Calculated properties

α-MoB2 (space group P6/mmm), Zr substituting for Mo, 12.5% Zr / r2SCAN meta-GGA / density of electronic states g(E) within roughly 0.4 eV on either side of the Fermi level 0.431 states/eV per atom
NbMo₂Al₈ (space group #12) / HSE12s / density of electronic states g(E) within roughly 0.4 eV on either side of the Fermi level 0.298 states/eV per atom
Sr₂CaAg₂ (space group #127), Y substituting for Sr, sublattice concentration 1/12 / DFT (PBEsol) / density of electronic states g(E) within roughly 0.4 eV on either side of the Fermi level 0.702 states/eV per atom
InAl₅ (space group #123) / DFT-LDA / density of electronic states g(E) within roughly 0.4 eV on either side of the Fermi level 0.444 states/eV per atom
InAlTe₃ (space group #160), Co substituting for Al, sublattice concentration 1/7 / rVV10 (remark: doubtful: the result may have an error that comes from the set-up or the analysis) / density of electronic states g(E) within roughly 0.4 eV on either side of the Fermi level 0.193 states/eV per atom
Zr₅C₃Sn₂ (space group #12), B substituting for C (site 2 of 2), sublattice concentration 1/9 / HSE06 hybrid DFT / density of electronic states g(E) within roughly 0.4 eV on either side of the Fermi level 0.241 states/eV per atom
RuNiCu (space group #156), neutral Ni antisite on the Cu site, 27-atom host supercell / v2-sregTM / density of electronic states g(E) within roughly 0.4 eV on either side of the Fermi level 1.225 states/eV per atom
Nb₈V₂Mo (space group #12) / DFT (PBEsol) / density of electronic states g(E) within roughly 0.4 eV on either side of the Fermi level 1.279 states/eV per atom